Computed values

According to PBE+D3(BJ), P substituting for Se (site 4 of 4) in NbWSe4 in P-3m1 (1 in 24) has a density of states within about 0.4 eV of the Fermi energy of 0.397 states/eV per atom.

According to DFT (PBE), a neutral Cu-on-Al antisite in AlCu in R-3m (32-atom cell) has a density of states within about 0.4 eV of the Fermi energy of 0.328 states/eV per atom.